Computed values

| compound | space group | case | method | remark | result | expt. |
|---|---|---|---|---|---|---|
| Ho₆WO₁₂ (holmium tungsten oxide) | R3̄ | (0001) facet | r2SCAN meta-GGA | 4f levels left out | E_vac − E_VBM 6.17 eV | - |
| Na₃PO₄ | R3c | - | r2SCAN meta-GGA | - | bulk elastic modulus 50 GPa | - |
| TiSi₃₉C₄₀ | Pm | wavelength: 355, thickness: 2000, diameter: 80, bias: 5, gap: HSE06, bands: semilocal | HSE06, without spin-orbit coupling | - | calculated bandgap of the photodiode absorber 2.35 eV | - |
| Zr₅S₈ (zirconium sulfide) | R3̄m | - | r2SCAN meta-GGA | - | shear modulus of elasticity 48 GPa; elastic modulus (E) 120 GPa | - |
| AlTiTaO₆ (aluminum titanium tantalum oxide) | Pc | - | BEEF-vdW | - | ρ 6.08 g/cm3 | - |
| HfSnO₃ (hafnium tin oxide) | R3̄ | - | r2SCAN meta-GGA | - | bulk elastic modulus 30 GPa | - |
| InSiSe₃ | C2/m | - | a photodiode's simulation (drift-diffusion, with HSE06's gap and AMSET on r²SCAN's bands) | - | bandwidth (BW) as a photodiode 23.77 GHz; η × f_3dB 23.45 GHz; photocurrent density at saturation 6138.0 A/cm²; quantum efficiency at a wavelength of 470 nm 99 % | - |
| hexagonal delafossite CuScO₂ | - | - | r2SCAN meta-GGA | - | fully quasi-harmonic mean linear thermal expansivity at T = 300 K computed with r2SCAN 3.9 ppm/K; absolute ratio of negative- to positive-Grüneisen mode contributions to thermal expansion at 300 K, calculated with r²SCAN 32 %; r2SCAN lattice thermal conductivity to linear CTE ratio κL/α at 300 K 6.25 MW/m | - |
| W₂ReC₃ (tungsten rhenium carbide) | P6̄2c | gap: HSE06 | Meep, on r²SCAN | - | mask's best-focus shift between two pitches 5.4 nm; photomask dense-line image contrast 97.4 % | - |
| SiTe₂ | I4̄2d | temperature: 300 | Boltzmann equation in r²SCAN | - | average lattice thermal conductivity at 300 K from the Boltzmann transport equation with r2SCAN 3.27 W/(m·K); lattice contribution to the thermal conductivity along the least conducting axis at 300 K, calculated by solving the BTE with the r²SCAN functional 3.09 W/(m·K); ratio of κL in the most conductive direction to that in the least conductive at 300 K (Boltzmann transport, r²SCAN) 1.17; ⟨Γ/ω⟩ (phonon BTE, r2SCAN, 300 K) 0.70 %; coherence fraction κC/(κP + κC) at 300 K from r2SCAN BTE calculations 2.00 % | - |
| Mg15NiO16 | P4/mmm | - | Boltzmann equation in r²SCAN+U | - | mean relative phonon linewidth at 300 K (BTE, r2SCAN+U) 0.75 % | - |
| K₃AgWMo₃O₁₂ | R3̄m | - | r2SCAN meta-GGA | - | calculated band gap Eg 0.00 eV | - |
| Bi₂Te (bismuth telluride) | P3̄m1 | - | r²SCAN+D4 | - | ρ 8.74 g/cm3; energy above the convex hull of competing phases 80 meV/atom | - |
| L10 FePd | P4/mmm | - | r2SCAN meta-GGA | - | V/N 13.7 A^3/atom | - |
| CaGaB₂O₅(OH) | Pna2₁ | - | G0W0 with spin-orbit coupling | - | calculated band gap Eg 7.47 eV | - |
| Cu₂ZnGaSi₂P₃S₃ | P3₁ | (011̄1) facet | r²SCAN+rVV10 | - | surface energy γ 1.10 J m⁻² | - |
| Ag3VO4 | C2/c | - | r²SCAN+U | - | total magnetic moment per atom 0.00 μ_B/atom | - |
| CsHf₆O₂(CN₂)₃F₁₅ | P3m1 | - | r2SCAN meta-GGA | - | calculated lowest direct bandgap 3.91 eV; calculated SOC-corrected band gap 3.88 eV | - |
| h-MgO | - | - | r2SCAN meta-GGA | - | ρ 3.04 g/cm3; atomization energy per atom 5.19 eV per atom | MgO (Fm-3m): cohesive energy = 1000 kJ/mol (enthalpy of atomization); MgO (magnesia, Fm-3m): density = 3.58 g/cm³ |
| chalcopyrite CuBSe₂ | I4̄2d | temperature: 900, bands: hse06, carriers: electrons, doping: 19 | AMSET without the carriers' screening of phonons (r²SCAN's bands fitted to HSE06's, with spin-orbit coupling) | - | Seebeck coefficient calculated with AMSET at 900 K and an electron concentration of 10¹⁹ cm⁻³ -394 uV/K; peak n-type thermoelectric power factor S²σ at 900 K from AMSET 54.4 μW/(cm K²); maximum n-type power factor along the best axis at 900 K (AMSET) 64.1 μW/(cm K²); n-type power factor anisotropy at 900 K (AMSET, best-axis peak over worst-axis value at the same doping) 1.3; peak n-type ZT at 900 K with an assumed lattice thermal conductivity 1.49 | - |
| CaPd₆CdC (calcium palladium cadmium carbide) | F4̄3m | - | r2SCAN meta-GGA | - | total magnetic moment per atom 0.00 μ_B/atom | - |
| RhSbSe | Pmn21 | - | r2SCAN meta-GGA | - | E_form -0.62 eV per atom | - |
| Sc₂Au₂SnSi (scandium gold tin silicide) | R3m | - | r2SCAN meta-GGA | - | V/N 21.0 A^3/atom | - |
| Mg₃As₂ (magnesium arsenide) | P4₂/nmc | - | HSE06 with spin-orbit coupling where it matters, averaged at 300 K | - | HSE06 mean hole effective mass mh* 1.14 m0 | - |